LiInSe2 (space group R-3m) by r²SCAN => volume per atom 21.7 Å³/atom